First-principles data

Crystal & Space group & Case & Method & Remark & Result \\
\hline
half-Heusler MgNiSb & - & (110) single crystal, in-plane transport perpendicular to [1-10], fully diffuse surface scattering (p = 0) & r2SCAN + a Boltzmann size-effect model & not checked against measurements; its bulk resistivity comes from a calculation that missed its lab check & thin-film resistivity at 295 K and 5 nm thickness 16.1 μΩ·cm; thin-film resistivity at 295 K and 10 nm thickness 12.8 μΩ·cm; thin-film resistivity at 295 K and 20 nm thickness 10.8 μΩ·cm \\
the aqueous cleavage of the Si-N bond of Si(NH2)(OH)2-N(SiH3)2 (a cluster model of silicon nitride) by OH⁻ & - & 3 further explicit waters, etchant at 1 mol/L, associative path & r2SCAN-D4/SMD//B3LYP-D4 & this method missed its lab check; ωB97M-V's Si-N barriers are far below those from measured etch rates & overall free-energy barrier ΔG‡ (25 °C, largest climb from the reactants or any earlier minimum) 51.7 kJ mol⁻¹; log10 of the Eyring rate constant per bond (s⁻¹) at 25 °C and 1 M etchant 3.7 \\
anatase TiO2 & - & titanium vacancy, charge -4, atom: Ti with 6 O at 1.80 to 2.17 Å, 2.9 Å from the defect & PBEsol ΔSCF on r2SCAN geometries & such values missed their lab check, which had only other elements & Ti 2p core-level binding energy shift from the defect-free crystal -0.70 eV \\
Pt & #225 & Au on Pt's site at the top of the slip by 1/6[11-2] on (111) & r2SCAN meta-GGA & not checked against measurements & ΔE_seg (site adjacent to the fault plane, nearest position, negative = segregation favored) -0.073 eV; Δγ per 1% of sites (dilute random solution estimate) -2.8 mJ/m² \\